{"compound": "Sr₂CN₂H₂", "space_group": "P3̄m1", "method": "PET-MAD-S 1.6 (machine-learned potential)", "E_f [eV per atom]": -0.87}
{"compound": "Mg3PdGa2Al3", "space_group": "P-62m", "method": "HSE06 hybrid DFT", "remark": "doubtful", "mean density of states in a window of roughly ±0.2 eV centred on EF [states/eV per atom]": 0.298}
{"compound": "CuCd₂ScTe₄", "space_group": "I4̄2m", "system": "on the lattice of CuCd2GaTe4", "method": "HSE06 hybrid DFT", "theoretical VBM–CBM gap [eV]": 2.10}
{"compound": "CaLiGa3", "space_group": "I-4m2", "method": "sX-LDA", "theoretical VBM–CBM gap [eV]": 0.00}
{"compound": "AuGa", "space_group": "Pnma", "method": "DFT (PBEsol)", "theoretical VBM–CBM gap [eV]": 0.00, "experimental value": "band gap 0 eV (B31, a metal, no gap)"}
{"compound": "NbNiSi₃", "space_group": "Cmmm", "system": "+1.6% uniaxial strain along [001], other dimensions held", "method": "DFT-LDA", "mean density of states in a window of roughly ±0.2 eV centred on EF [states/eV per atom]": 0.506}
{"compound": "Mo3Sb", "space_group": "Pm-3n", "system": "+3% biaxial strain in the (001) plane, other dimensions held", "method": "MS-B86bl", "mean density of states in a window of roughly ±0.2 eV centred on EF [states/eV per atom]": 0.734}
{"compound": "Tl2LiMnH6", "space_group": "P-3m1", "method": "PET-OMat-S (machine-learned potential)", "remark": "doubtful: it relaxed to a cell whose proportions differ from the given one's by over 8%", "volume [Å3/atom]": 13.7}
{"compound": "Mg₃ZnPb₂S₄Se₂", "space_group": "P1", "method": "HSE06 hybrid DFT", "unit-cell parameter a [Å]": 6.454, "b lattice parameter [Å]": 7.456, "c [Å]": 7.577, "density [g cm⁻³]": 4.380, "average distance from each atom to its closest neighbor [Å]": 2.497, "shortest center-to-vertex distance in the Mg coordination polyhedron [Å]": 2.418}
{"compound": "CoPSe", "space_group": "P21/c", "system": "-1.2% biaxial strain in the (100) plane", "method": "PET-OMat-S (machine-learned potential)", "volume [Å3/atom]": 14.8}
{"compound": "MoCoPt2", "space_group": "Pmm2", "system": "spins 90° spiral", "method": "DFT (PBEsol)", "mean density of states in a window of roughly ±0.4 eV centred on EF [states/eV per atom]": 1.034, "highest spin magnetic moment among all atomic sites [μB]": 1.664, "energy relative to the state initialized with parallel spins [meV per Co atom]": 20.19}
{"compound": "ilmenite-type ZnTiO3", "space_group": "R-3", "system": "+2% biaxial strain in the (0001) plane", "method": "HSE06 hybrid DFT", "volume [Å3/atom]": 10.6}
{"compound": "VFeGaC", "space_group": "P63mc", "method": "MACE-MPA-0 (machine-learned potential)", "G_VRH [GPa]": 65.66, "E_Hill [GPa]": 172.3, "C11 [GPa]": 243.4, "C12 [GPa]": 110.6, "C13 [GPa]": 117.6, "C33 [GPa]": 200.5}
{"compound": "CrBi₄Te₇", "space_group": "C2/m", "method": "HSE06 hybrid DFT", "highest spin magnetic moment among all atomic sites [μB]": 3.765}
{"compound": "Co₃Pd₅", "space_group": "P4/mmm", "method": "PBEsol+SOC", "mean density of states in a window of roughly ±0.2 eV centred on EF [states/eV per atom]": 1.045, "highest spin magnetic moment among all atomic sites [μB]": 1.963, "max. abs. orbital moment on a single atom [μB]": 0.102}
{"compound": "KCoGaF₆", "space_group": "P312", "method": "DFT (PBEsol)", "highest spin magnetic moment among all atomic sites [μB]": 2.611}